{"compound": "monoclinic silver copper fluoride AgCuF4", "space_group": "No. 14", "system": "at 300 kelvin", "method": "r²SCAN", "phonon frequency at which cumulative κ_lat reaches 50% of the total [cm^-1]": 53, "phonon frequency at which cumulative κ_lat reaches 90% of the total [cm^-1]": 175}